Within r²SCAN with independent particles and HSE06's gap, where absorption reaches 1 per μm, trigonal CaMg2N2 (calcium magnesium nitride) [P-3m1] is found to have a photon energy at which absorption reaches 1 per μm of 3.31 eV.
triclinic Cl10PtSc6 [P-1] (gap: G0W0, wavelength: 589, thickness: 30) was studied in r²SCAN+rVV10 with independent particles and G0W0's gap, where absorption reaches 1 per μm (remark: by direct transitions alone, 0.16 eV above the indirect gap), where its photon energy at which absorption reaches 1 per μm equals 1.58 eV.
rhombohedral BN2Rb3 [R-3c] (gap: HSE06, wavelength: 589, thickness: 500) was studied in r²SCAN with independent particles and HSE06's gap, where absorption reaches 1 per μm, where its photon energy at which absorption reaches 1 per μm equals 3.58 eV.
rhombohedral As2HgRb4 [R-3m] was studied in an independent-particle absorption spectrum (r²SCAN, shifted to HSE06's gap) (remark: by direct transitions alone, 0.80 eV above the indirect gap), where its photon energy at which absorption reaches 1 per μm equals 1.99 eV.
triclinic Br3ClLi2O4 [P1] (gap: HSE06, wavelength: 589, thickness: 500) was studied in r²SCAN+rVV10 with independent particles and HSE06's gap, where absorption reaches 1 per μm, where its photon energy at which absorption reaches 1 per μm equals 3.00 eV.
cubic Na3NbS4 [I-43m] was studied in r²SCAN with independent particles and HSE06's gap, where absorption reaches 1 per μm, where its photon energy at which absorption reaches 1 per μm equals 2.71 eV.
Within r²SCAN with independent particles and r²SCAN's gap, where absorption reaches 1 per μm, trigonal Bi2MgTe5Tl2 [P3m1] (gap: own, wavelength: 589, thickness: 500) is found to have a photon energy at which absorption reaches 1 per μm of 1.22 eV.
orthorhombic O3Rb2Zn2 [Pbam] (gap: HSE06, wavelength: 589, thickness: 500) was studied in r²SCAN with independent particles and HSE06's gap, where absorption reaches 1 per μm, where its photon energy at which absorption reaches 1 per μm equals 2.75 eV.
rhombohedral Br2La2Sn [R-3m] was studied in r²SCAN with independent particles and rev-vdW-DF2's gap, where absorption reaches 1 per μm (remark: by direct transitions alone, 0.19 eV above the indirect gap), where its photon energy at which absorption reaches 1 per μm equals 0.39 eV.
Within r²SCAN+rVV10 with independent particles and HSE06's gap, where absorption reaches 1 per μm, tetragonal CaI2Li2Te [I4/mmm] is found to have a photon energy at which absorption reaches 1 per μm of 3.17 eV.
Within r²SCAN with independent particles and HSE06's gap, where absorption reaches 1 per μm, trigonal Al2K2O7Sb2 [P-3m1] (remark: by direct transitions alone, 0.25 eV above the indirect gap) is found to have a photon energy at which absorption reaches 1 per μm of 4.77 eV.
Within r²SCAN+rVV10 with independent particles and r²SCAN+rVV10's gap, where absorption reaches 1 per μm, Sn2TeSe3 [P-3m1] (remark: by direct transitions alone, 0.53 eV above the indirect gap) is found to have a photon energy at which absorption reaches 1 per μm of 0.93 eV.